DFT results

| Compound | Space group | Case | Functional | Remark | Result | expt. |
|---|---|---|---|---|---|---|
| C4H10 | P21/c | at 4 GPa | GLLB-SC | doubtful | directionally averaged hole effective mass (harmonic mean) 1.812 mₑ | - |
| Pb7SnSe8 | Fm-3m | - | MACE-MPA-0 (machine-learned potential) | - | formation energy from the elements -0.56 eV per atom | - |
| CuAl2NSe2 | I-4m2, No. 119 | - | PET-MAD-S 1.6 (machine-learned potential) | without LO-TO splitting | highest-frequency Γ mode without LO–TO splitting 542 cm⁻¹ | - |
| SnCd2STe2 | C2/m, No. 12 | - | MACE-MPA-0 (machine-learned potential) | - | formation energy from the elements -0.34 eV per atom | - |
| Co2Cu3Fe3 | Pm | - | EAM (force field) | - | volume 11.7 A^3/atom | - |
| NiO | Cmce, No. 64 | in the CuO lattice | SCAN | - | highest spin magnetic moment among all atomic sites 1.686 Bohr magnetons | unstrained NiO (rock salt, Fm-3m): ordered moment = 2 μB (for Ni) |
| NaBaCoH6 | F-43m, No. 216 | +2.25% [110]/[001] shear strain | PBEsol | doubtful | conduction-band effective mass 0.93 mₑ | - |
| TiRuO4 | C2/m, No. 12 | - | vdW-DF2 | doubtful: it includes the strain energy of another functional's geometry | formation energy from the elements -2.21 eV per atom | - |